compound, space group, case, method, remark, theoretical band gap [eV]
monoclinic ScMnCl₅, "C2/c, no. 15", spins parallel, HSEsol, -, 4.31
monoclinic Ga₅NPAs₃, "Cm, no. 8", at 4 GPa, DFT-HSE06, -, 0.85
SrPdAuAsSb, P4/nmm, -, DFT-HSE06, -, 0.00
rhombohedral Pb₃HgSe₂Te₂, "R3̄m, no. 166", -, M06-SX, -, 0.91
rhombohedral Sc₃C₂, "R3̄m, no. 166", at 5 GPa, SG4, -, 0.00
rhombohedral Ba₂PtCu, "R3m, no. 160", "-2.25% biaxial strain in the (0001) plane, other dimensions held", DFT-r2SCAN, -, 0.00
W6Mo3Cr3C7N5, P1, -, DFT-HSE06, -, 0.00
Li2PbSnS2Se2, P-421m, -, AM05, -, 1.81
triclinic AuBiS, "P1, no. 1", on the lattice of CuBiS, optB88-vdW, -, 0.00
trigonal Cu₃LaAs₂, "P3̄m1, no. 164", -, r2SCAN+D3(BJ), -, 0.00
SrAu2GeS2Se2, P21212, P21212 order with 46% unlike pairs, DFT-HSE06, "doubtful: the cells may differ in a second way, such as a distortion that only some of them made, so their differences needn't come from the stated change", 2.45
tetragonal Ba₅Mg, "P4/mmm, no. 123", -, DFT (LDA), -, 0.00